First-principles data

Ba2SiSe3S in P21 was studied in DFT (PBEsol), where its energy of mixing from Ba2SiSe4 and Ba2SiS4 in the P21/m structure equals -4.484 meV/atom and its hole mass (harmonic mean over directions) equals 0.621 m_e.
Ba<sub>2</sub>SiSe<sub>2</sub>S<sub>2</sub> in No. 11 was studied in hybrid DFT (HSE06), where its energy of mixing from Ba2SiSe4 and Ba2SiS4 in the P21/m structure equals 21.77 meV/atom.